DFT results

## oxygen interstitial in an amorphous HfO₂ capacitor stack with TiN(001) electrodes and 5.2 additional O atoms per nm², N = 8.6×10¹³ cm⁻², inside the electrode at 2.3 Å from interface 1
LAK results
remark: one site in one model; the defect moves or rebonds away from this site
Bader charge of the O atom: -1.43 e